monoclinic In2Ga4As5Sb [C2], P-on-As substitution (site 1 of 3), 1 in every 10 substituted by DFT-r2SCAN -> substitutional energy 0.03 eV
hexagonal Pt3In2 [P63/mmc], Tl-on-In substitution (site 2 of 3), 1 in every 16 substituted by DFT-HSE06 -> substitutional energy 1.03 eV
tetragonal IrNi (100) surface [I41/amd], 3.6 Å thick layer by DFT-r2SCAN -> electron work function 5.30 eV
orthorhombic La2ScPd4Sb3 [C222], K-on-La substitution, 1 in every 6 substituted by DFT-r2SCAN -> substitutional energy 2.16 eV
monoclinic PdNiSn [P21/m] by DFT-HSE06 -> density of states within about 0.4 eV of the Fermi energy 0.246 states/eV per atom
orthorhombic CsRbPdSe2 [Imm2] by DFT-r2SCAN -> effective mass of electrons 0.80 m0
tetragonal Mg2AuIn [P4/mmm] by optB88-vdW -> density of states within about 0.4 eV of the Fermi energy 0.341 states/eV per atom
trigonal InGaNAs [P3m1] by SevenNet-0 (machine-learned potential) -> ΔHf -0.05 eV atom⁻¹
Pd4Ag3Cu [C2/m], Hg substituting for Ag (next to 4 Ag and 8 Pd), 1 in 12 by r2SCAN+SOC (remark: doubtful: it includes the strain energy of another functional's geometry) -> substitutional energy -0.43 eV
orthorhombic Mo2Ir5Pt [Amm2], neutral vacant Ir site (site 2 of 3), 32 atoms/cell by DFT-PBEsol -> density of states within about 0.4 eV of the Fermi energy 0.731 states/eV per atom
orthorhombic CdHg2SSe2 [Cmc21] by DFT-PBEsol -> isotropic shear modulus μ (Hill approximation) 14.65 GPa, Young's modulus (Voigt–Reuss–Hill average) 40.32 GPa, νH 0.376, aggregate compressional wave velocity VP 3.219 km/s, speed of sound (shear waves, polycrystal) 1.436 km/s, Debye temperature derived from elastic moduli 160.0 K
tetragonal ScHf4In5 [P4/mmm] by DFT-PBEsol -> density of states within about 0.4 eV of the Fermi energy 0.695 states/eV per atom
triclinic W2Sn2Te5S3 [P1] by r2SCAN+rVV10 -> ΔHf -0.12 eV atom⁻¹
tetragonal La3Cu2 (101) surface [I4/mmm], 10.7 Å thick layer by TASK -> electron work function 2.71 eV
rhombohedral Y2InP [R-3m], neutral vacant P site, 28 atoms/cell by DFT-r2SCAN -> average outward displacement of the defect's nearest neighbors 0.019 Å, largest atomic shift in the host crystal 0.039 Å
monoclinic Y8P3S4 [C2/m], neutral vacant P site (site 1 of 2), vs. pure elements, 30 atoms/cell by PET-MAD-S 1.6 (machine-learned potential) -> formation energy E_f 4.02 eV